Q: What does r2SCAN give for CaZnOS (space group P63mc) (at 300 K)?
A: The lattice thermal conductivity along the a axis within a single 100 nm grain is 5.5 W m-1 K-1, the lattice thermal conductivity along the b axis within a single 100 nm grain is 5.5 W m-1 K-1 and the lattice thermal conductivity κ_L of an individual 100 nm crystallite along the c axis is 3.2 W m-1 K-1.

Q: What does HSE06 + spin-orbit coupling give for SrYAgS3 (space group C2/m)?
A: The relaxation-time-normalized electrical conductivity of the undoped crystal at 900 K is 8.5e-05 ×10¹⁸ per Ω m s.

Task: estimate the r2SCAN result for K4BaSi3O9 (space group Ama2).
Answer: average on-site force constant of K 44 N/m, average on-site force constant of Ba 109 N/m, average on-site force constant of Si 734 N/m and average on-site force constant of O 287 N/m

Task: estimate the HSE06 + spin-orbit coupling result for holes in the valence band of AuOF (space group R-3) (remark: The holes are so heavy that they may hop rather than move in bands, which the calculation assumes).
Answer: thermoelectric power (TEP) at 600 K with doping of 1e+18 per cubic centimetre 786 μV/K, thermoelectric power (TEP) at 600 K with doping of 1e+19 per cubic centimetre 587 μV/K, thermoelectric power (TEP) at 600 K with doping of 1e+20 per cubic centimetre 389 μV/K and thermoelectric power (TEP) at 600 K with doping of 1e+21 per cubic centimetre 190 μV/K

Task: estimate the r2SCAN result for SrBiRhO6 (space group P-31c).
Answer: magnitude of the spin contribution to the rhodium magnetic moment in the presence of SOC 0.88 μB

Q: What does r2SCAN give for Pd4Au3In (space group I4/mmm)?
A: The resistivity at 300 K with current parallel to a is 4.9 μΩ cm and the ρ (I ∥ c) at 300 K is 4.9 μΩ cm.

Q: What does r2SCAN+U give for CrWF6 (space group R-3) (for T = 300 K)?
A: The κ_lat is 9.2 W m-1 K-1, the isotopically pure κ_ph is 9.2 W m-1 K-1, the phonon thermal conductivity for a grain size of 100 nm is 6.3 W m-1 K-1, the lattice heat diffusivity is 3.5 mm²/s, the ρc_v is 2.62 MJ/(m³ K) and the heat-capacity-weighted anharmonic linewidth-to-frequency ratio in percent is 2.3.

Task: estimate the r2SCAN+U result for ZnMnF4 (space group P21/c) (for T = 300 K).
Answer: phononic part of the thermal conductivity for heat flow along the crystallographic a axis 5.3 W m-1 K-1, lattice thermal conductivity along the b axis 5.0 W m-1 K-1 and c-axis lattice thermal conductivity 5.5 W m-1 K-1

Q: What does r2SCAN give for BaAg(CO3)2 (space group C2/c) (remark: without LO-TO splitting)?
A: The ω_max(Γ) is 1529 cm-1.

Q: What does r2SCAN give for Y4AgBiS8 (space group R3m)?
A: The ordinary index of refraction n_o (E ⊥ c) is 2.426 and the refractive index for polarisation parallel to the c-axis is 2.485.

Task: estimate the r2SCAN+rVV10 result for Cs2SiAs2 (space group Ibam) (remark: without LO-TO splitting).
Answer: ω_max(Γ) 409 cm-1

Task: estimate the r2SCAN result for the K 2p core level of KAs4O6Br (space group P6/mmm) (reference: potassium, in space group 229).
Answer: binding energy below the valence band edge 292.02 eV, ΔBE -2.58 eV, initial-state core-level shift -4.20 eV and final-state contribution to the core-level shift 1.62 eV